Computed values

Crystal	Symmetry	Case	Functional	Result
hexagonal lanthanum(III) oxide	P-3m1	N_O–Al_La complex, charge +2, at a 4-fold site of O, C1 symmetry	HSE06 at r2SCAN's lattice	N-O bond distance at the defect site 1.361 Å; mean Al–O distance (defect Al to 3 O neighbours) 1.783 Å
HfZrO4	Pc	N on O's site next to Y on Zr's site, polar orthorhombic phase, Hf and Zr in alternate (001) planes, charge 0, at a 3-fold site of O, C1 symmetry	HSE06 at r2SCAN's lattice	N-O bond distance at the defect site 1.508 Å